Simulation summary

Calculations on the (110) surface of Ta3Al (space group Pm-3n) with r2SCAN yield a γ_surf of 2.47 J m⁻².
Calculations on the (1-11) surface plane of strontium niobium oxide (Sr6Nb2O11) (space group No. 1) with r2SCAN (remark: may be polar) yield a γ_surf of 1.11 J m⁻².
Calculations on the (100) surface plane of Zn2GaO2N (space group No. 36) with r2SCAN yield a γ_surf of 0.95 J m⁻².
With r²SCAN+rVV10, we obtain for the (221) surface plane of thallium lead zirconium selenide (Tl2PbZrSe4) (space group No. 15) a γ_surf of 0.38 J m⁻².
Calculations on the (001) surface plane of Mn7(PO4)6 (space group No. 2) with r2SCAN yield a γ_surf of 0.49 J m⁻².
Calculations on the (111) surface plane of Ti4ON (space group No. 10) with r2SCAN yield a γ_surf of 2.20 J m⁻².
Calculations on the (211) surface plane of YbNi4Cd intermetallic (space group No. 216) with r2SCAN yield a γ_surf of 1.80 J m⁻².
Calculations on the (130) surface of BaMg5Al2 (space group Immm) with r2SCAN yield a γ_surf of 0.79 J m⁻².
Calculations on the (103) surface of SrMgIn2 (space group Pnma) with r²SCAN+rVV10 yield a γ_surf of 0.84 J m⁻².
Calculations on the (11-21) surface plane of sodium calcium phosphide (NaCaP) (space group No. 189) with r2SCAN (remark: may be polar) yield a γ_surf of 0.73 J m⁻².
With r2SCAN, we obtain for the (11-20) surface plane of LuHgIn intermetallic (space group No. 186) a γ_surf of 1.13 J m⁻².
Calculations on the (100) surface plane of michenerite (BiPdTe) with r2SCAN yield a γ_surf of 0.45 J m⁻².
Calculations on the (110) surface of LiScW2O8 (space group C2/c) with r²SCAN+rVV10 yield a γ_surf of 0.85 J m⁻².
With r2SCAN, we obtain for the (001) surface plane of MnBe3 intermetallic (space group No. 123) a γ_surf of 2.40 J m⁻².
Calculations on the (110) surface plane of indium gallium phosphide (In3GaP4) (space group No. 215) with r²SCAN+rVV10 yield a γ_surf of 0.61 J m⁻².
With r2SCAN, we obtain for the (11-26) surface of Ti3N2 (space group R-3c) a γ_surf of 2.46 J m⁻².